| Crystal | Case | Theory | Remark | log10 of the site-normalized net reaction rate in s⁻¹ at 150 °C, with competing channels neglected | log10 of the site-normalized net reaction rate in s⁻¹ at 250 °C, with competing channels neglected | log10 of the site-normalized net reaction rate in s⁻¹ at 350 °C, with competing channels neglected |
|---|---|---|---|---|---|---|
| a-SiO2 with a surface OH coverage of 4.1 per nm² | reaction O-H* + Hf(NEtMe)4 → O-Hf(NEtMe)3* + HNEtMe (Hf(NEtMe)4 = tetrakis(ethylmethylamido)hafnium) at a full inhibitor layer of trimethoxy(propyl)silane (bound by Si(nPr)(OMe)3 + H* → SiC5H13O2* + CH4O; 2.8 per nm²), less one molecule per cell,, 1.45 nm² supercell, gas pressure 10 Pa | transition-state theory on HSE06-D3(BJ)//r2SCAN+rVV10 | not checked against measurements; crowded by its periodic images; from a constrained structure, not a true saddle; one patch of a glass that a learned potential made; the slab has a lower form; with estimated vibrations | 1.6 | -0.3 | -1.5 |